melt-quenched amorphous InGaZnO4 (quench rate 3 K/ps), Ga atom (bonded to 4 O; 3.99 Å from the defect) at interstitial H (charge +1; as a hydroxyl; nearest metals Zn at 2.4 Å, Zn at 2.5 Å, In at 2.6 Å, Ga at 2.9 Å and In at 3.0 Å)
functional: DFT (r2SCAN)
remark: not checked against measurements; a learned potential made the glass; includes a lasting rearrangement of the glass; without the cell's charged background, about 0.2 eV higher per unit of positive charge; with the core hole its sign may differ
initial-state Ga 1s binding energy relative to the average for gallium in the defect-free film: -0.01 eV
initial-state chemical shift of the Ga 1s XPS binding energy from the same atom's defect-free value: -0.02 eV